Task: estimate the GGA-PBEsol result for CGeSi2 (P-4m2, no. 115) (remark: doubtful: the cell and its end members may not have kept one structure).
Answer: formation energy referenced to the F-43m phases of SiC and SiGe 408.5 meV per atom